First-principles data

The reaction O-H* + AlH3(NMe3) → O-AlH2(NMe3)* + H2 (AlH3(NMe3) = trihydrido(trimethylamine)aluminium) at a full inhibitor layer of (dimethylamino)trimethylsilane (bound by SiMe3(NMe2) + H* → SiC3H9* + C2H7N; 2.8 per nm²) on amorphous SiO2 with 4.1 OH/nm² (10 Pa gas pressure, 1.45 nm² cell) was studied in transition-state theory on rev-vdW-DF2//r²SCAN+rVV10 (remark: not checked against measurements; one patch of a glass that a learned potential made; the slab has a lower form; with estimated vibrations), where its log10 of the net rate per site in s⁻¹, ignoring competing reactions (150 °C) equals -10.7, its log10 of the net rate per site in s⁻¹, ignoring competing reactions (250 °C) equals -8.8 and its log10 of the net rate per site in s⁻¹, ignoring competing reactions (350 °C) equals -7.6. The reaction LaCp3 → C15H14La* + H* (by C-H scission; LaCp3 = tris(cyclopentadienyl)lanthanum) at a full inhibitor layer of butanethiol (bound by BuSH → C4H9S* + ½ H2; 6.1 per nm²) on bare W(110) slab (10 Pa gas pressure, 1.48 nm² cell) was studied in transition-state theory on rev-vdW-DF2//r²SCAN+rVV10 (remark: not checked against measurements; from a constrained structure, not a true saddle; the final products' energy is unknown; the inhibitors move aside, over an unknown barrier; with estimated vibrations), where its log10 of the net rate per site in s⁻¹, ignoring competing reactions (150 °C) equals -85.2, its log10 of the net rate per site in s⁻¹, ignoring competing reactions (250 °C) equals -69.4 and its log10 of the net rate per site in s⁻¹, ignoring competing reactions (350 °C) equals -58.7. Within transition-state theory on ωB97M-V//r²SCAN+rVV10, the reaction O-H* + GaCl3 → O-GaCl2* + HCl at a full inhibitor layer of (dimethylamino)trimethylsilane (bound by SiMe3(NMe2) + H* → SiC3H9* + C2H7N; 2.5 per nm²) on amorphous HfO2 with 6.7 OH/nm² (10 Pa gas pressure, 1.19 nm² cell) (remark: not checked against measurements; from a constrained structure, not a true saddle; one patch of a glass that a learned potential made; the top may be a constrained point on the way into the layer; with estimated vibrations) is found to have a log10 of the net rate per site in s⁻¹, ignoring competing reactions (150 °C) of -6.3, a log10 of the net rate per site in s⁻¹, ignoring competing reactions (250 °C) of -2.6 and a log10 of the net rate per site in s⁻¹, ignoring competing reactions (350 °C) of -0.1. Within transition-state theory on optB88-vdW//r²SCAN+rVV10, the reaction C8H20NSi* + H2O → SiMe2(nBu)(NMe2) + OH* at a full inhibitor layer of butyl(dimethylamino)dimethylsilane (bound by SiMe2(nBu)(NMe2) → SiC8H20N* + ½ H2; 1.9 per nm²) on bare Ru(0001) (1.57 nm² cell, gas at 10 Pa) (remark: r2SCAN+rVV10 missed its lab check on layers' densities and losses; the loss may only thin the layer) is found to have a log10 of the net rate per site in s⁻¹, ignoring competing reactions (150 °C) of -4.2, a log10 of the net rate per site in s⁻¹, ignoring competing reactions (250 °C) of -3.1, a log10 of the net rate per site in s⁻¹, ignoring competing reactions (350 °C) of -2.3 and a log10 of the net rate per site in s⁻¹, ignoring competing reactions (450 °C) of -1.7. Within transition-state theory on optB88-vdW//r²SCAN+rVV10, the reaction [C6H6N]* + SiH(NMe2)3 → NMe2* + [C6H6N]SiH(NMe2)2 (SiH(NMe2)3 = tris(dimethylamino)silane) at a full inhibitor layer of aniline (bound by aniline → C6H6N* + ½ H2; 5.4 per nm²), less one molecule per cell, on bare Cu(111) slab (10 Pa gas pressure, 1.48 nm² cell) (remark: not checked against measurements; a lower path may exist; a surface atom is drawn up, over an unknown barrier; an inhibitor lifts off the surface, over an unknown barrier; from a constrained structure, not a true saddle; the final products' energy is unknown; with estimated vibrations) is found to have a log10 of the net rate per site in s⁻¹, ignoring competing reactions (150 °C) of -41.2, a log10 of the net rate per site in s⁻¹, ignoring competing reactions (250 °C) of -33.8 and a log10 of the net rate per site in s⁻¹, ignoring competing reactions (350 °C) of -28.7. The reaction C5H9O2* → C5H9O* + O* at a full inhibitor layer of pivalic acid (bound by tBuCOOH → C5H9O2* + ½ H2; 3.9 per nm²) on bare TiN(100) surface (surface cell area 1.78 nm²) was studied in transition-state theory on r²SCAN+rVV10 (remark: this method missed its lab check on layers' densities and losses; faster ways of decomposing weren't searched; the loss may only thin the layer; the product can fall back, so it assumes a further step that takes 1 s; the products may lie far above their lowest places; with estimated vibrations), where its log10 of the net rate per site in s⁻¹, ignoring competing reactions (150 °C) equals -21.2, its log10 of the net rate per site in s⁻¹, ignoring competing reactions (250 °C) equals -17.2, its log10 of the net rate per site in s⁻¹, ignoring competing reactions (350 °C) equals -14.5 and its log10 of the net rate per site in s⁻¹, ignoring competing reactions (450 °C) equals -12.5.